Simulation summary

* ScGa2AlN4 (space group P-4m2), -3% biaxial strain in the (110) plane: PBE0 calculated smallest direct gap 4.619 eV
* SrCaS6 (space group P-4): r2SCAN+D3(BJ) static dielectric constant 15.2
* Ag2InGaTe4 (space group I-42m): r2SCAN (remark: without LO-TO splitting) highest zone-center phonon 208 cm-1
* SnB2O3H2 (space group P31m), on the lattice of SnB2O3F2: RS-DDH+SOC calculated smallest direct gap 5.799 eV
* Na2CaPbBr6 (space group R3): LDA calculated band gap 3.68 eV
* Ba2Br5 (space group Ibam), -1.5% biaxial strain in the (001) plane: r2SCAN lowest optical phonon at the zone centre (negative if imaginary) 43.31 cm⁻¹
* La2Ni4ZnGe3 (space group P-4m2): r2SCAN formation energy -0.64 eV/atom
* CsCuTe (space group P21/m): DD-PBE0 calculated band gap 3.18 eV
* BaSrZnO2Br2 (space group Cm): r2SCAN mean electronic relative permittivity 3.508, long-wavelength refractive index (mean over directions) 1.873
* Y6NbS12 (space group R-3): PBEsol formation energy -1.79 eV/atom
* LiCu2VSe2S2 (space group P2): PBEsol (remark: doubtful) mean electronic relative permittivity 6.241, long-wavelength refractive index (mean over directions) 2.498
* SnCl3 (space group C2/m), at 4 GPa: TASK (remark: doubtful: the cells may differ in a second way, such as a distortion that only some of them made, so their differences needn't come from the stated change) calculated smallest direct gap 2.760 eV
* Zn4AsPN6 (space group Cm), -1% biaxial strain in the (010) plane: TPSS calculated smallest direct gap 2.593 eV
* TiMo3CN3 (space group P3m1): r2SCAN formation energy -0.72 eV/atom
* RbKScF5 (space group Pmmm): PBEsol volume 19.4 Å³/atom
* Sr4GeSe5 (space group I4): PET-OMAD-S (machine-learned potential) volume 28.6 Å³/atom